Simulation summary

When ordered Mg0.125Zn0.875O (space group #156) is calculated with r2SCAN+rVV10, the bulk elastic modulus is 150 GPa.

We ran r2SCAN on a (1 0 0)-oriented SrLa2O4 surface (space group #64) and found that its E_vac − E_VBM is 4.88 eV.

We ran r2SCAN on Zn2VIO7 (space group #7) and found that its aa component of the lattice thermal conductivity tensor at room temperature (BTE with r2SCAN force constants) is 1.95 W/(m·K), its component of the lattice thermal conductivity tensor along b at room temperature (DFT-r2SCAN, BTE) is 1.26 W/(m·K), its r2SCAN BTE lattice thermal conductivity along c at room temperature is 1.76 W/(m·K), its phonon mean free path at 50% cumulative lattice thermal conductivity at room temperature (BTE, r2SCAN) is 12.7 nm, its Tr(κ_L)/3 of the isotopically pure material at room temperature (BTE, r2SCAN functional) is 1.66 W/(m·K) and its four-phonon contribution to the total scattering rate of heat-carrying phonons at room temperature (BTE, r2SCAN) is 14.0 %.

We ran optB86b-vdW on AuS (gold monosulfide) (space group #12) and found that its magnetic moment per atom is 0.00 μ_B/atom.